DFT results

## ZnGa2SiP4 in I-42m
WC results
formation energy: -0.34 eV/atom

## Ta2VNb in No. 225
r²SCAN+SOC results
volume: 16.9 Å³/atom

## Mg3BeSeTe2S in No. 8
r²SCAN+D3(BJ) results
mean electronic relative permittivity: 5.032
long-wavelength refractive index (mean over directions): 2.243

## LuTiGe in P4/nmm
DFT (PBEsol) results
density of states within about 0.2 eV of the Fermi level: 0.865 states/eV per atom
Drude plasma energy (mean over directions): 2.692 eV
Drude plasma energy (in the basal plane): 3.077 eV
Drude plasma energy (along c): 1.675 eV
resistivity times mean free path, ρλ (mean over directions): 19.35 10⁻¹⁶ Ω m²
resistivity times mean free path, ρλ (in the basal plane): 14.97 10⁻¹⁶ Ω m²

## SnMo3S2Se6 in P3m1
rVV10 results
density of states within about 0.4 eV of the Fermi level: 0.209 states/eV per atom

## Ga2AlPd3O6 in No. 12
LDA (VWN) results
calculated band gap: 0.00 eV

## Ta4Ni3 in P6/mmm
BLYP results
density of states within about 0.2 eV of the Fermi level: 0.929 states/eV per atom

## LiNaKAs in No. 160
DFT (PBEsol) results
formation energy: -0.44 eV/atom